First-principles data

## hexagonal AsCl4GaHg3S (space group No. 186)
r2SCAN+rVV10 results
mercury electric field gradient (V_zz): -70.1 ×10²¹ V/m²
asymmetry parameter of the electric field gradient at Hg: 0.05
magnitude of C_Q(Hg): 656 MHz
Hg NQR frequency ν_NQR (highest line): 328 MHz

## Pd3Au2Zn2 (space group R-3m)
r2SCAN results
gold electric field gradient (V_zz): -7.77 ×10²¹ V/m²
asymmetry parameter of the electric field gradient at Au: 0.01
magnitude of C_Q(Au): 103 MHz
Au NQR frequency ν_NQR (highest line): 51.4 MHz

## trigonal AlHgITe (space group No. 156)
r2SCAN+rVV10 results
mercury electric field gradient (V_zz): -2.10 ×10²¹ V/m²
asymmetry parameter of the electric field gradient at Hg: 0.00
magnitude of C_Q(Hg): 19.6 MHz
Hg NQR frequency ν_NQR (highest line): 9.81 MHz

## trigonal Ir2La9Rh4 (space group No. 165)
r2SCAN results
iridium electric field gradient (V_zz): -12.7 ×10²¹ V/m²
asymmetry parameter of the electric field gradient at Ir: 0.00
magnitude of C_Q(Ir): 250 MHz
Ir NQR frequency ν_NQR (highest line): 125 MHz